DFT results

Formula	Symmetry	Method	Result
Y-Pd-Ag-Sn compound Y$_{2}$Pd$_{3}$AgSn$_{4}$	P$\bar{4}$m2	r²SCAN	absorption cross section per unit volume of a small sphere in water from 400 to 700 nm 21 μm²/μm³; absorption cross section per unit volume of a small sphere in water from 700 to 1350 nm 6.7 μm²/μm³
AgSrGe$_{2}$O$_{6}$	C2/c	r²SCAN	bulk modulus divided by modulus of rigidity 3.60; longitudinal speed of sound 4.80 km/s; transverse acoustic velocity 2.16 km/s; average elastic wave velocity v$_{m}$ 2.44 km/s; θ$_{D}$ 293 K; κ$_{min}$ 0.82 W/m·K
LiTl2MnF6	I4/mmm	HSE06	calculated minimum direct band gap 3.04 eV; calculated fundamental gap including spin–orbit effects 3.04 eV
Ca-Y-Cu-Ga compound CaYCu$_{2}$Ga$_{4}$	Amm2	r²SCAN	plasma frequency 3.73 eV; root mean square (RMS) electron velocity on the Fermi surface 6.20 ×10⁵ m/s; ρ·λ 23.4 ×10⁻¹⁶ Ω m²; min. plasma freq. 3.58 eV; plasma frequency along the direction where it is highest 3.89 eV; resistivity–mean free path product along the best axis 20.5 ×10⁻¹⁶ Ω m²
C26H48N2O4	P-1	r2SCAN+rVV10	number of electrons in occupied 2p states per C atom 3.0; band center ε_2p − E$_{VBM}$ of occupied C states -3.72 eV; number of electrons in occupied 1s states per H atom 0.7; band center ε_1s − E$_{VBM}$ of occupied H states -4.07 eV; number of electrons in occupied 2p states per O atom 4.7; band center ε_2p − E$_{VBM}$ of occupied O states -3.04 eV
LaRh6Si3Sb	P-6m2	HSE06	calculated E$_{gap}$ 0.00 eV
Hf2ZrBi	P4/mmm	r²SCAN	electric field gradient (EFG) V$_{zz}$ at hafnium nuclei -7.62 ×10²¹ V/m²; hafnium electric field gradient (EFG) asymmetry parameter 0.00; magnitude of e²qQ/h at the Hf site 621 MHz; highest ν$_{NQR}$(Hf) 133 MHz; electric field gradient (EFG) V$_{zz}$ at zirconium nuclei 13.1 ×10²¹ V/m²; zirconium electric field gradient (EFG) asymmetry parameter 0.00
Au-In compound Au$_{3}$In$_{4}$	C2/m	r²SCAN	Im ε$_{inter}$ at ħω = 3 eV 7.8; Im ε$_{inter}$ at ħω = 5 eV 3.5
Ni$_{3}$FeSe$_{8}$ (nickel iron selenide)	C2/m	r2SCAN+rVV10	maximum spin moment within an atomic sphere 1.78 Bohr magnetons
ZrMnRh2	Fm-3m	r²SCAN	reflectance at a wavelength of 450 nm 47 %; reflectance at a wavelength of 550 nm 45 %; reflectance at a wavelength of 633 nm 54 %; reflectance at a wavelength of 650 nm 56 %
Ag2NdGe2	I4/mmm, no. 139	r²SCAN	E$_{f}$ -0.47 eV per atom
Sc-Ti-Ni-Ga compound ScTiNi$_{4}$Ga$_{2}$	P$\bar{6}$m2	r²SCAN	density of electronic states at ε$_{F}$ 0.73 per eV per atom
HfGeTe	P4/nmm	r2SCAN+rVV10	ρλ along the worst axis 155 ×10⁻¹⁶ Ω m²
LiBiSnCl$_{6}$ (lithium bismuth tin chloride)	P$\bar{3}$1c	r2SCAN+rVV10	mean atoms-in-molecules (AIM) charge on Li 0.91 e; mean atoms-in-molecules (AIM) charge on Bi 1.76 e; mean atoms-in-molecules (AIM) charge on Sn 1.40 e; mean atoms-in-molecules (AIM) charge on Cl -0.68 e
Ga-Al compound Ga$_{6}$Al	P4/mmm	r²SCAN	reflectance at a wavelength of 450 nm 90 %; reflectance at a wavelength of 550 nm 90 %; reflectance at a wavelength of 633 nm 89 %; reflectance at a wavelength of 650 nm 89 %
V$_{2}$MnSi$_{6}$ (vanadium manganese silicide)	C222	r²SCAN	E$_{f}$ -0.37 eV per atom